Computed values

MoW3S8, sheet by DFT-PBEsol (remark: doubtful: the cell and its end members may not have kept one structure) => energy of mixing from MoS2 and WS2 as such sheets -1.608 meV/atom